DFT results

Within r²SCAN+rVV10, thallium indium gallium telluride (Tl2In2Ga2Te9) (space group P-4, #81) is found to have a shear modulus of 16 GPa and a Young's modulus of 39 GPa.

the (100) KBa3AgHgSb2 surface (space group Pmm2, #25) was studied in DFT (r2SCAN) (remark: may be polar), where its surface energy equals 0.45 J/m2.

Within DFT (PBEsol), Cu4MgZnGe2O8 (space group P2/m, #10) is found to have a density of 5.85 g/cm³ and an energy above competing phases of 36 meV/atom.

Ta3Te4 (space group P63/m) was studied in r²SCAN+rVV10, where its density equals 9.70 g/cm³, its energy above competing phases equals 56 meV/atom, its cohesive energy equals 5.29 eV/atom and its states at Fermi level equals 0.41 per eV per atom.